Calculated properties

Formula, Symmetry, Case, Theory, Remark, Result
PtTa, "P4/mmm, no. 123", "(110) surface, 5.9-Å-thick slab", r2SCAN+SOC, -, density of states within about 0.2 eV of the Fermi energy 0.762 states/eV per atom
Hf5Zn, P4/mmm, "(110) surface, 4.4 Å film", DFT (LDA), -, density of states within about 0.2 eV of the Fermi energy 1.286 states/eV per atom
Pd8Te, -, "(110)-oriented film, approximately 12 Å thick, with Pt on the outermost Pd sites", DFT (PBEsol), -, density of states within about 0.2 eV of the Fermi energy 1.140 states/eV per atom
ordered Hf0.75Ti0.25P, "P3m1, no. 156", -, OFR2, -, density of states within about 0.2 eV of the Fermi energy 0.305 states/eV per atom
EuHg3, "P6_3/mmc, no. 194", "(0001) surface, 5.0-Å-thick slab", hybrid DFT (HSE06), not the ground state, density of states within about 0.2 eV of the Fermi energy 0.608 states/eV per atom; largest local magnetic moment (spin contribution) 7.031 Bohr magnetons
Au3InSn, "Pmmn, no. 59", "(001) surface, 9.8-Å-thick slab", PBEsol+D3(BJ), -, density of states within about 0.2 eV of the Fermi energy 0.356 states/eV per atom
C4Ta2Ti3, "C2/m, no. 12", "(001) surface, 19.6-Å-thick slab", DFT (PBEsol), -, density of states within about 0.2 eV of the Fermi energy 0.451 states/eV per atom
Co2Ni8Pt, "C2/m, no. 12", "(001) surface, 5.4-Å-thick slab", BEEF-vdW, -, density of states within about 0.2 eV of the Fermi energy 1.371 states/eV per atom; near-EF spin polarization -70.38 %; largest local magnetic moment (spin contribution) 1.964 Bohr magnetons